{"formula": "WAs", "sg": "Pnma", "xc": "r²SCAN+rVV10", "volume per atom [Å³ per atom]": 16.3}
{"formula": "BaBiCuS3", "sg": "Cmcm, No. 63", "xc": "r2SCAN", "volume per atom [Å³ per atom]": 24.1}
{"formula": "CrMn3Si4Y2", "sg": "P-4m2, No. 115", "xc": "SevenNet-l3i5 (machine-learned potential)", "volume per atom [Å³ per atom]": 15.9}
{"formula": "In3Ga2AlP6", "sg": "Pm", "case": "+6.75% shear strain between [010] and [100]", "xc": "PET-OMat-S (machine-learned potential)", "strain energy Es [meV atom⁻¹]": 16.89, "shear stress component [GPa]": 3.427}
{"formula": "C6H8F4Hg2N2", "sg": "P-1, No. 2", "xc": "rVV10", "remark": "doubtful: two programs disagree under rVV10", "average electron effective mass [m0]": 1.40}
{"formula": "Hf4NiSb", "sg": "P4/mcc, No. 124", "xc": "SevenNet-0 (machine-learned potential)", "bulk elastic modulus [GPa]": 129}
{"formula": "Cr2NbO8V", "sg": "Pmmm, No. 47", "case": "lattice parameters set to Ti2NbVO8 values", "xc": "PBEsol", "average DOS within approximately ±0.4 eV of the Fermi level [states/eV per atom]": 0.384, "spin polarization around the Fermi energy [%]": 91.16, "highest spin magnetic moment among all atomic sites [μB]": 2.413}
{"formula": "MgCu5Sn", "sg": "P4/mmm", "xc": "PET-OMat-S (machine-learned potential)", "frequency of the lowest Γ-point optical mode (negative values denote imaginary frequencies) [cm^-1]": 76.54}